First-principles data

When Ca3S2Te (P-3m1) is calculated with PET-OMat-S (machine-learned potential), the bulk modulus B0 is 49 GPa.